First-principles data

amorphous indium gallium oxide with an atomic In:Ga ratio of 3:1, In atom (bonded to 4 O; to 5 O without the defect; 2.48 Å from the defect) at an O vacancy holding one H (charge +1; as H on metal; the missing O was bonded to 2 In and 1 Ga; nearest metals Ga at 1.8 Å, In at 2.6 Å, In at 2.6 Å, Ga at 2.9 Å and In at 3.6 Å) by LAK on r²SCAN geometries (remark: such values missed their lab check, which had only other elements; a learned potential made the glass) → quadrupole coupling C_Q of ¹¹⁵In 243 MHz
glassy InGaZnO4, In atom (bonded to 5 O; 3.18 Å from the defect) at interstitial H (charge +1; as a hydroxyl; nearest metals Ga at 2.5 Å, Zn at 2.6 Å, Zn at 2.7 Å, In at 2.7 Å and Zn at 3.1 Å) by LAK on r²SCAN geometries (remark: such values missed their lab check, which had only other elements; a learned potential made the glass; the sign means little, as η is near 1) → quadrupole coupling C_Q of ¹¹⁵In 255 MHz
amorphous In-Ga-Zn oxide (In:Ga:Zn = 5:1:6), In atom (bonded to 5 O; 2.71 Å from the defect) at an O vacancy (charge 0; the missing O was bonded to 1 In, 1 Ga and 1 Zn; nearest metals Zn at 1.5 Å, Ga at 1.7 Å, In at 2.7 Å, Zn at 3.2 Å and Zn at 3.4 Å) by DFT-r2SCAN (remark: such values missed their lab check, which had only other elements; a learned potential made the glass; it may ionize in a larger cell) → quadrupole coupling C_Q of ¹¹⁵In 250 MHz, field-gradient asymmetry η 0.33
amorphous In-Ga-Zn oxide (In:Ga:Zn = 4:2:3), In atom (bonded to 6 O; 3.90 Å from the defect) at interstitial H (charge -1; as H on metal; nearest metals Zn at 1.6 Å, Zn at 2.0 Å, Ga at 2.5 Å, In at 3.2 Å and In at 3.2 Å) by HSE06 on r²SCAN geometries (remark: such values missed their lab check, which had only other elements; a learned potential made the glass; usually not the lowest form at this charge) → quadrupole coupling C_Q of ¹¹⁵In -269 MHz
glassy In2O3, In atom (bonded to 5 O; 2.82 Å from the defect) at interstitial H (charge -1; as H on metal; nearest metals In at 2.0 Å, In at 2.0 Å, In at 2.6 Å, In at 2.8 Å and In at 3.4 Å) by LAK on r²SCAN geometries (remark: such values missed their lab check, which had only other elements; a learned potential made the glass; usually not the lowest form at this charge) → quadrupole coupling C_Q of ¹¹⁵In -291 MHz
a-In–Ga–Zn–O with cation ratio In:Ga:Zn = 3:1:1, In atom (bonded to 5 O; 3.54 Å from the defect) at an O vacancy (charge +2; the missing O was bonded to 2 In and 2 Zn; nearest metals In at 2.2 Å, In at 2.3 Å, Zn at 2.4 Å, Zn at 2.8 Å and Zn at 3.0 Å) by HSE06 on r²SCAN geometries (remark: such values missed their lab check, which had only other elements; a learned potential made the glass) → quadrupole coupling C_Q of ¹¹⁵In -130 MHz
amorphous indium zinc oxide with an atomic In:Zn ratio of 2:1, In atom (bonded to 5 O; to 6 O without the defect; 3.30 Å from the defect) at interstitial H (charge -1; as H on metal; nearest metals Zn at 1.7 Å, In at 2.0 Å, Zn at 2.7 Å, In at 2.8 Å and In at 3.2 Å) by DFT-r2SCAN (remark: such values missed their lab check, which had only other elements; a learned potential made the glass; usually not the lowest form at this charge; the sign means little, as η is near 1) → quadrupole coupling C_Q of ¹¹⁵In 162 MHz, field-gradient asymmetry η 1
amorphous indium zinc oxide with an atomic In:Zn ratio of 1:2, In atom (bonded to 4 O and 1 H; to 5 O without the defect; 2.13 Å from the defect) at interstitial H (charge -1; as H on metal; nearest metals Zn at 1.7 Å, Zn at 1.8 Å, In at 2.1 Å, Zn at 3.1 Å and Zn at 3.7 Å) by HSE06 on r²SCAN geometries (remark: such values missed their lab check, which had only other elements; a learned potential made the glass; usually not the lowest form at this charge) → quadrupole coupling C_Q of ¹¹⁵In 263 MHz
a-In–Ga–Zn–O with cation ratio In:Ga:Zn = 5:1:3, In atom (bonded to 6 O at 2.13 to 2.34 Å), pristine, quenched model 1 by HSE06 on r²SCAN geometries (remark: such values missed their lab check, which had only other elements; a learned potential made the glass) → quadrupole coupling C_Q of ¹¹⁵In -173 MHz
amorphous In-Ga-Zn oxide (In:Ga:Zn = 2:1:3), In atom (bonded to 5 O and 1 H; to 6 O without the defect; 2.11 Å from the defect) at an O vacancy holding one H (charge -1; as H on metal; the missing O was bonded to 2 In and 1 Zn; nearest metals Zn at 1.8 Å, In at 2.1 Å, In at 2.3 Å, In at 3.3 Å and In at 3.4 Å) by LAK on r²SCAN geometries (remark: such values missed their lab check, which had only other elements; a learned potential made the glass; metals trap two of the electrons, and in HSE06 such forms are almost never as stable as charge +1; includes a lasting rearrangement of the glass) → quadrupole coupling C_Q of ¹¹⁵In 280 MHz
a-In–Ga–Zn–O with cation ratio In:Ga:Zn = 10:1:1, In atom (bonded to 5 O; 3.39 Å from the defect) at interstitial H (charge +1; as a hydroxyl; nearest metals In at 2.5 Å, In at 2.7 Å, Ga at 2.7 Å, In at 2.8 Å and In at 2.9 Å) by LAK on r²SCAN geometries (remark: such values missed their lab check, which had only other elements; a learned potential made the glass; includes a lasting rearrangement of the glass) → quadrupole coupling C_Q of ¹¹⁵In 185 MHz
a-In–Ga–Zn–O with cation ratio In:Ga:Zn = 1:1:2, In atom (bonded to 6 O; 2.85 Å from the defect) at interstitial H (charge -1; as a hydroxyl; nearest metals Zn at 2.6 Å, Zn at 2.6 Å, Ga at 2.6 Å, Ga at 2.6 Å and In at 2.9 Å) by HSE06 on r²SCAN geometries (remark: such values missed their lab check, which had only other elements; a learned potential made the glass; metals trap two of the electrons, and in HSE06 such forms are almost never as stable as charge +1; includes a lasting rearrangement of the glass; the sign means little, as η is near 1) → quadrupole coupling C_Q of ¹¹⁵In -171 MHz
amorphous In-Ga-Zn oxide (In:Ga:Zn = 4:1:1), In atom (bonded to 6 O; to 5 O without the defect; 3.06 Å from the defect) at interstitial H (charge -1; as a hydroxyl; nearest metals In at 2.4 Å, Zn at 2.6 Å, In at 2.8 Å, In at 2.8 Å and In at 3.1 Å) by HSE06 on r²SCAN geometries (remark: such values missed their lab check, which had only other elements; a learned potential made the glass; metals trap two of the electrons, and in HSE06 such forms are almost never as stable as charge +1; includes a lasting rearrangement of the glass) → quadrupole coupling C_Q of ¹¹⁵In 204 MHz
a-In–Ga–Zn–O with cation ratio In:Ga:Zn = 1:1:4, In atom (bonded to 6 O; 3.92 Å from the defect) at an O vacancy holding one H (charge -1; as H on metal; the missing O was bonded to 1 In and 3 Zn; nearest metals Zn at 1.6 Å, Zn at 1.8 Å, In at 2.0 Å, Zn at 2.1 Å and Zn at 3.5 Å) by LAK on r²SCAN geometries (remark: such values missed their lab check, which had only other elements; a learned potential made the glass; it may ionize in a larger cell; metals trap two of the electrons, and in HSE06 such forms are almost never as stable as charge +1) → quadrupole coupling C_Q of ¹¹⁵In 90 MHz
amorphous indium gallium oxide with an atomic In:Ga ratio of 1:1, In atom (bonded to 5 O at 2.04 to 2.21 Å), pristine, quenched model 1 by HSE06 on r²SCAN geometries (remark: such values missed their lab check, which had only other elements; a learned potential made the glass) → quadrupole coupling C_Q of ¹¹⁵In -160 MHz
amorphous In-Ga-Zn oxide (In:Ga:Zn = 3:2:1), In atom (bonded to 5 O at 2.08 to 2.19 Å), defect-free, quenched sample 1 by r²SCAN with semicore states (remark: such values missed their lab check, which had only other elements; a learned potential made the glass) → quadrupole coupling C_Q of ¹¹⁵In 206 MHz
a-In–Ga–Zn–O with cation ratio In:Ga:Zn = 2:1:1, In atom (bonded to 5 O; to 6 O without the defect; 2.73 Å from the defect) at an O vacancy holding one H (charge -1; as H on metal; the missing O was bonded to 3 In and 1 Zn; nearest metals Zn at 1.8 Å, In at 2.2 Å, In at 2.7 Å, In at 2.8 Å and In at 3.4 Å) by DFT-r2SCAN (remark: such values missed their lab check, which had only other elements; a learned potential made the glass; it may ionize in a larger cell; metals trap two of the electrons, and in HSE06 such forms are almost never as stable as charge +1) → quadrupole coupling C_Q of ¹¹⁵In -144 MHz, field-gradient asymmetry η 0.89
amorphous In-Ga oxide (In:Ga = 2:1), In atom (bonded to 6 O and 1 H; to 7 O without the defect; 1.93 Å from the defect) at interstitial H (charge -1; as H on metal; nearest metals In at 1.9 Å, In at 1.9 Å, Ga at 2.5 Å, Ga at 2.6 Å and In at 3.2 Å) by HSE06 on r²SCAN geometries (remark: such values missed their lab check, which had only other elements; a learned potential made the glass; usually not the lowest form at this charge; includes a lasting rearrangement of the glass) → quadrupole coupling C_Q of ¹¹⁵In -198 MHz
a-In–Ga–Zn–O with cation ratio In:Ga:Zn = 1:3:2, In atom (bonded to 5 O at 2.03 to 2.40 Å), pristine, quenched model 1 by DFT-r2SCAN (remark: such values missed their lab check, which had only other elements; a learned potential made the glass) → quadrupole coupling C_Q of ¹¹⁵In -268 MHz, field-gradient asymmetry η 0.56
a-In–Ga–Zn–O with cation ratio In:Ga:Zn = 3:1:2, In atom (bonded to 5 O; 3.33 Å from the defect) at an O vacancy (charge +2; the missing O was bonded to 1 In, 1 Ga and 2 Zn; nearest metals Zn at 2.0 Å, Zn at 2.3 Å, In at 2.6 Å, Ga at 2.6 Å and In at 3.3 Å) by HSE06 on r²SCAN geometries (remark: such values missed their lab check, which had only other elements; a learned potential made the glass) → quadrupole coupling C_Q of ¹¹⁵In 264 MHz
a-In–Ga–Zn–O with cation ratio In:Ga:Zn = 1:2:1, In atom (bonded to 5 O at 2.08 to 2.27 Å), pristine, quenched model 3 by HSE06 on r²SCAN geometries (remark: such values missed their lab check, which had only other elements; a learned potential made the glass; the sign means little, as η is near 1) → quadrupole coupling C_Q of ¹¹⁵In -117 MHz
amorphous indium zinc oxide with an atomic In:Zn ratio of 5:1, In atom (bonded to 5 O; 2.71 Å from the defect) at interstitial H (charge -1; as a hydroxyl; nearest metals Zn at 2.4 Å, Zn at 2.5 Å, In at 2.7 Å, In at 2.7 Å and In at 3.5 Å) by DFT-r2SCAN (remark: such values missed their lab check, which had only other elements; a learned potential made the glass; it may ionize in a larger cell; metals trap two of the electrons, and in HSE06 such forms are almost never as stable as charge +1; includes a lasting rearrangement of the glass) → quadrupole coupling C_Q of ¹¹⁵In -351 MHz, field-gradient asymmetry η 0.67
amorphous indium zinc oxide with an atomic In:Zn ratio of 1:5, In atom (bonded to 5 O at 2.04 to 2.60 Å), pristine, quenched model 1 by HSE06 on r²SCAN geometries (remark: such values missed their lab check, which had only other elements; a learned potential made the glass) → quadrupole coupling C_Q of ¹¹⁵In 298 MHz
a-In–Ga–Zn–O with cation ratio In:Ga:Zn = 2:2:1, In atom (bonded to 5 O; 3.11 Å from the defect) at interstitial H (charge +1; as a hydroxyl; nearest metals Ga at 2.3 Å, Zn at 2.5 Å, Zn at 2.9 Å, In at 3.0 Å and In at 3.1 Å) by DFT-r2SCAN (remark: such values missed their lab check, which had only other elements; a learned potential made the glass; the sign means little, as η is near 1) → quadrupole coupling C_Q of ¹¹⁵In -142 MHz, field-gradient asymmetry η 0.94